Calculated properties

cubic Zn3Cu3P4 (space group P-43m), sulfur on the phosphorus site (S_{P}), S doping level: 25% by GGA-PBE -> lattice constant a 5.550 Å, doped-site bond distance d_avg, averaged over the 6 nearest neighbours 2.457 Å, relative variation of the volume per atom 1.413 %
rhombohedral AlLiS2 (space group R3m), lead on the aluminum site (Pb_{Al}), 1 in every 7 substituted by GGA-PBEsol -> lattice constant a 3.788 Å, lattice constant c 19.50 Å, doped-site bond distance d_avg, averaged over the 4 nearest neighbours 2.758 Å, relative variation of the volume per atom 3.734 %
Ga2TeSe (space group P-6m2) by PBE+D3(BJ) -> lattice constant a 3.934 Å, lattice constant c 16.28 Å, density ρ 5.266 g/cm3, average nearest-neighbour interatomic distance 2.511 Å, average nearest-neighbor distance around Ga (CN = 4) 2.546 Å
CdPt3 (space group Pm-3m), La substituting for Cd, 1 in 8 by GGA-PBEsol -> lattice constant a 4.005 Å, doped-site bond distance d_avg, averaged over the 12 nearest neighbours 2.898 Å, relative variation of the volume per atom 1.869 %
orthorhombic Cd2Mg2STe3 (space group Pmm2), indium on the cadmium site (In_{Cd}) (next to 4 Te), 1 in every 8 substituted by r²SCAN -> lattice constant a 4.517 Å, unit-cell edge length b 9.026 Å, lattice constant c 6.249 Å, doped-site bond distance d_avg, averaged over the 4 nearest neighbours 2.915 Å, relative variation of the volume per atom 1.079 %
trigonal SnHfS4 (space group P3m1), chlorine on the sulfur site (Cl_{S}) (site 3 of 4), 1 in every 16 substituted by r2SCAN+D3(BJ) -> lattice constant a 3.631 Å, lattice constant c 11.88 Å, doped-site bond distance d_avg, averaged over the 3 nearest neighbours 2.653 Å, relative variation of the volume per atom -0.593 %
pyrite-type PdSe2, cobalt on the palladium site (Co_{Pd}), 1 in every 8 substituted by GGA-PBE -> lattice constant a 6.214 Å, doped-site bond distance d_avg, averaged over the 6 nearest neighbours 2.439 Å, relative variation of the volume per atom -2.568 %
tetragonal Ni2ZnO4 (space group I41/a), indium on the zinc site (In_{Zn}), 1 in every 4 substituted by GGA-PBEsol -> lattice constant a 5.809 Å, lattice constant c 8.280 Å, doped-site bond distance d_avg, averaged over the 4 nearest neighbours 2.052 Å, relative variation of the volume per atom 2.909 %
rhombohedral HfCdO3 (space group R3c), indium on the hafnium site (In_{Hf}), 1 in every 6 substituted by GGA-PBEsol -> lattice constant a 5.529 Å, lattice constant c 14.44 Å, doped-site bond distance d_avg, averaged over the 6 nearest neighbours 2.164 Å, relative variation of the volume per atom 1.032 %
monoclinic GeSi5 (space group P2/m) by GGA-PBE -> lattice constant a 6.751 Å, unit-cell edge length b 3.898 Å, lattice constant c 9.532 Å
monoclinic Al3Ga2InN6 (space group Cm) by r²SCAN -> lattice constant a 11.79 Å, unit-cell edge length b 3.194 Å, lattice constant c 7.596 Å
As2S3 (space group C2/m), Sn substituting for As (3-fold site), 12.5% Sn by r2SCAN+D3(BJ) -> lattice constant a 13.19 Å, unit-cell edge length b 3.616 Å, lattice constant c 9.228 Å, doped-site bond distance d_avg, averaged over the 3 nearest neighbours 2.625 Å, relative variation of the volume per atom 0.912 %
BiSbSeTe2 (space group R3m) by PBE+D3(BJ) -> lattice constant a 4.243 Å, lattice constant c 29.52 Å, density ρ 7.196 g/cm3, average nearest-neighbour interatomic distance 3.017 Å, mean layer spacing 9.839 Å
Ge3Si (space group P3m1), P substituting for Ge (site 5 of 9), 1 in 27 by GGA-PBEsol -> lattice constant a 3.954 Å, lattice constant c 19.55 Å, doped-site bond distance d_avg, averaged over the 4 nearest neighbours 2.366 Å, relative variation of the volume per atom -0.437 %
monoclinic H4MnO2Cl2 (space group C2/m), selenium on the chlorine site (Se_{Cl}), 1 in every 8 substituted by r²SCAN (remark: not the ground state) -> lattice constant a 7.353 Å, unit-cell edge length b 8.686 Å, lattice constant c 3.681 Å, doped-site bond distance d_avg, averaged over the 2 nearest neighbours 2.239 Å, relative variation of the volume per atom -0.012 %
trigonal Al5Ga3N8 (space group P3m1), lead on the gallium site (Pb_{Ga}) (site 2 of 3), Pb doping level: 11.1% by GGA-PBEsol -> lattice constant a 3.160 Å, lattice constant c 20.47 Å, doped-site bond distance d_avg, averaged over the 4 nearest neighbours 2.246 Å, relative variation of the volume per atom 2.420 %